With HSE, we obtain for the (100) surface of FrCuO in Cmcm (15.2 Å film) a surface formation energy of 0.2 J/m^2. Calculations on a (100)-oriented surface of MgBeZn$_{2}$O$_{4}$ in #121 (6.6 Å film) with BEEF-vdW (remark: doubtful: it includes the strain energy of another functional's geometry) yield a surface formation energy of 2.7 J/m^2. Calculations on a (101)-oriented surface of MgSc$_{4}$Zr in #123 (12.4 Å film) with WC (remark: doubtful: it includes the strain energy of another functional's geometry) yield a surface formation energy of 1.5 J/m^2. With r²SCAN, we obtain for the (001) surface of KAlS2 in C2/c (10.1 Å film) a surface formation energy of 0.6 J/m^2.